Calculated properties

amorphous Ga-Zn oxide (Ga:Zn = 5:1), O atom (bonded to 2 Ga and 2 Zn at 1.88 to 2.09 Å), defect-free, quenched sample 3 by HSE06 on r2SCAN geometries (remark: such values missed their lab check; a learned potential made the glass) => quadrupole coupling C_Q of ¹⁷O 2.09 MHz
amorphous InGaZnO4, O atom (bonded to 1 In, 1 Ga and 1 Zn; 2.45 Å from the defect) at an O vacancy holding one H (charge -1; as H on metal; the missing O was bonded to 2 In, 1 Ga and 1 Zn; nearest metals In at 1.8 Å, Zn at 1.9 Å, Ga at 2.3 Å, In at 2.6 Å and Zn at 3.0 Å) by HSE06 on r2SCAN geometries (remark: such values missed their lab check; a learned potential made the glass; it may ionize in a larger cell; metals trap two of the electrons, and in HSE06 such forms are almost never as stable as charge +1) => quadrupole coupling C_Q of ¹⁷O 4.33 MHz
amorphous In-Ga-Zn-O (In:Ga:Zn = 1:2:1), O atom (neighbours Ga at 1.81 Å (which has 4 O), Zn at 2.08 Å (5 O), In at 2.14 Å (5 O); 2.91 Å from the defect) at interstitial H (charge -1; as H on metal; nearest metals Ga at 1.6 Å, Zn at 2.6 Å, Ga at 2.8 Å, Zn at 2.9 Å and In at 3.0 Å) by r2SCAN (remark: such values missed their lab check; a learned potential made the glass; usually not the lowest form at this charge; includes a lasting rearrangement of the glass) => quadrupole coupling C_Q of ¹⁷O 6.11 MHz, field-gradient asymmetry η 0.53
amorphous In-Ga-O with In:Ga = 1:5, O atom (bonded to 3 Ga at 1.89 to 1.90 Å), no defects, quench #4 by HSE06 on r2SCAN geometries (remark: such values missed their lab check; a learned potential made the glass) => quadrupole coupling C_Q of ¹⁷O 4.84 MHz
amorphous Ga-Zn-O with Ga:Zn = 1:5, O atom (bonded to 4 Zn; 3.32 Å from the defect) at an O vacancy (charge +2; the missing O was bonded to 5 Zn; nearest metals Zn at 2.3 Å, Zn at 2.3 Å, Zn at 2.4 Å, Zn at 2.6 Å and Zn at 2.7 Å) by r2SCAN (remark: such values missed their lab check; a learned potential made the glass; includes a lasting rearrangement of the glass) => quadrupole coupling C_Q of ¹⁷O 3.27 MHz, field-gradient asymmetry η 0.37
amorphous In-Ga-Zn-O (In:Ga:Zn = 10:1:1), O atom (bonded to 2 In and 1 Ga; 3.41 Å from the defect) at an O vacancy holding one H (charge +1; as H on metal; the missing O was bonded to 4 In; nearest metals In at 2.0 Å, In at 2.5 Å, In at 2.6 Å, In at 3.4 Å and In at 4.2 Å) by r2SCAN (remark: such values missed their lab check; a learned potential made the glass) => quadrupole coupling C_Q of ¹⁷O 5.07 MHz, field-gradient asymmetry η 0.62
amorphous In-Zn-O with In:Zn = 5:1, O atom (bonded to 3 In at 2.04 to 2.14 Å), no defects, quench #5 by r2SCAN (remark: such values missed their lab check; a learned potential made the glass) => quadrupole coupling C_Q of ¹⁷O 4.46 MHz, field-gradient asymmetry η 0.23
amorphous Ga-Zn-O with Ga:Zn = 1:1, O atom (bonded to 1 Ga and 2 Zn at 1.81 to 1.91 Å), no defects, quench #8 by HSE06 on r2SCAN geometries (remark: such values missed their lab check; a learned potential made the glass) => quadrupole coupling C_Q of ¹⁷O 5.04 MHz
amorphous In-Ga-Zn-O (In:Ga:Zn = 3:1:1), O atom (bonded to 2 In, 1 Ga and 1 Zn; 3.00 Å from the defect) at interstitial H (charge +1; as a hydroxyl; nearest metals In at 2.6 Å, Ga at 2.7 Å, In at 2.7 Å, In at 2.9 Å and In at 3.0 Å) by HSE06 on r2SCAN geometries (remark: such values missed their lab check; a learned potential made the glass) => quadrupole coupling C_Q of ¹⁷O -2.18 MHz
amorphous In-Ga-Zn oxide (In:Ga:Zn = 3:2:1), O atom (bonded to 3 In and 1 Ga; 3.24 Å from the defect) at an O vacancy (charge +2; the missing O was bonded to 3 In; nearest metals In at 2.0 Å, In at 2.3 Å, In at 2.4 Å, Ga at 3.1 Å and Ga at 3.4 Å) by LAK on r2SCAN geometries (remark: such values missed their lab check; a learned potential made the glass) => quadrupole coupling C_Q of ¹⁷O 4.98 MHz
amorphous In-Ga-O with In:Ga = 3:1, O atom (of a hydroxyl; neighbours In at 2.13 Å (which has 6 O), Ga at 2.20 Å (5 O), In at 2.25 Å (6 O); H at 0.974 Å; 0.97 Å from the defect) at interstitial H (charge +1; as a hydroxyl; nearest metals Ga at 2.2 Å, In at 2.6 Å, In at 2.6 Å, In at 2.7 Å and In at 2.7 Å) by LAK on r2SCAN geometries (remark: such values missed their lab check; a learned potential made the glass) => quadrupole coupling C_Q of ¹⁷O -6.30 MHz, field-gradient asymmetry η 0.40
amorphous In-Zn-O with In:Zn = 2:1, O atom (bonded to 2 In and 2 Zn; 2.84 Å from the defect) at interstitial H (charge -1; as H on metal; nearest metals In at 1.9 Å, In at 2.0 Å, In at 2.2 Å, In at 3.0 Å and Zn at 3.3 Å) by LAK on r2SCAN geometries (remark: such values missed their lab check; a learned potential made the glass; usually not the lowest form at this charge; includes a lasting rearrangement of the glass) => quadrupole coupling C_Q of ¹⁷O 1.84 MHz
amorphous In-Ga oxide (In:Ga = 1:1), O atom (bonded to 1 In and 2 Ga; 3.70 Å from the defect) at two interstitial H from a split H2 (charge 0; as one H on metal and a hydroxyl; the metals nearest to either H are In at 1.8 Å, Ga at 2.3 Å, In at 2.7 Å, In at 2.7 Å and In at 2.8 Å) by HSE06 on r2SCAN geometries (remark: such values missed their lab check; a learned potential made the glass; the sign means little, as η is near 1) => quadrupole coupling C_Q of ¹⁷O 4.64 MHz
amorphous In-Ga-Zn-O (In:Ga:Zn = 4:1:1), O atom (bonded to 2 In, 1 Ga and 1 Zn; 3.85 Å from the defect) at interstitial H (charge +1; as a hydroxyl; nearest metals In at 2.5 Å, In at 2.6 Å, In at 2.6 Å, In at 2.7 Å and Ga at 2.8 Å) by HSE06 on r2SCAN geometries (remark: such values missed their lab check; a learned potential made the glass) => quadrupole coupling C_Q of ¹⁷O -3.52 MHz
amorphous In-Ga-Zn oxide (In:Ga:Zn = 1:4:1), O atom (bonded to 3 Ga; 2.30 Å from the defect) at an O vacancy with one H 2.0 Å away (charge -1; as H on metal; the missing O was bonded to 1 In and 2 Ga; the metals nearest to the vacant site are Ga at 1.5 Å, In at 1.6 Å, Ga at 2.3 Å, Ga at 3.3 Å and Zn at 3.6 Å) by HSE06 on r2SCAN geometries (remark: such values missed their lab check; a learned potential made the glass; metals trap two of the electrons, and in HSE06 such forms are almost never as stable as charge +1) => quadrupole coupling C_Q of ¹⁷O 7.35 MHz
amorphous Ga2O3, O atom (bonded to 3 Ga; 3.89 Å from the defect) at an O vacancy holding one H (charge +1; as H on metal; the missing O was bonded to 3 Ga; nearest metals Ga at 1.8 Å, Ga at 2.1 Å, Ga at 2.4 Å, Ga at 3.2 Å and Ga at 3.5 Å) by r2SCAN (remark: such values missed their lab check; a learned potential made the glass) => quadrupole coupling C_Q of ¹⁷O 5.49 MHz, field-gradient asymmetry η 0.74